Computed values

| crystal | space group | case | theory | remark | result |
|---|---|---|---|---|---|
| Hg3S2F2 | I213 | - | r²SCAN+rVV10 | - | magnetization M 0.00 μ_B/atom |
| Lu-Ni-In compound LuNiIn | P-62m | - | r²SCAN | - | magnetization M 0.00 μ_B/atom |
| InSe–GaSe alloy (20% GaSe) doped with Cd to 10^15 cm⁻³ and grown at 650 °C at anion share 0.78 | - | - | VASP (PBEsol with hybrid band edges) | an upper limit | decimal logarithm of the hole number density per cubic centimetre 0.0000 |
| PdPt5Sn2 | I4mm | - | r²SCAN | - | V/N 16.2 Å3/atom |
| threefold-coordinated oxygen vacancy in a 5 nm HfO₂ film on 3.34 nm of SiO₂ | - | - | VASP (PBEsol, Makov-Payne) | - | E_binding 0.000 eV; MW 4.29 V; log₁₀(retention time/s) 7.54; log₁₀(t_erase/s) -0.566 |
| W-doped Re (10-12) twin boundary | - | - | PBE | - | interface separation work (W_sep) 6.13 J m-2; embrittlement energy 0.043 eV per solute; segregation energy of the most weakly bound segregant -0.308 eV; grain boundary excess volume per unit area 0.471 Å |
| SrBNCl₂ | P321 | - | r²SCAN+rVV10 | - | V/N 22.7 Å3/atom |
| Si, doped with 10^19.47 cm⁻³ Ga, grown at 900 °C | - | - | Our DFT code (r²SCAN) | - | decimal logarithm of the hole number density per cubic centimetre 19.47; chemical-potential supersaturation -0.258 eV |
| PaRuSi₂ (protactinium ruthenium silicide) | Cmcm | - | r²SCAN | - | E_f -0.77 eV/atom |
| Fe-V-Al compound Fe₂VAl | Fm-3m | (110) face | r²SCAN | on (110), nearest to V | r2SCAN E_act for H₂_ads dissociation 0.08 eV; ETS for H₂ dissociation in r2SCAN -0.20 eV |
| SrBe₂S₃ (strontium beryllium sulfide) | Cmcm | - | r²SCAN+rVV10 | - | magnetization M 0.00 μ_B/atom |
| SnS:Na (N_Na = 10^16.4 cm⁻³, T_growth = 700 °C, anion share = 1) | - | - | VASP (PBEsol with hybrid band edges) | in holes, at the solubility limit | common logarithm of the doping limit per cubic centimetre 20.55 |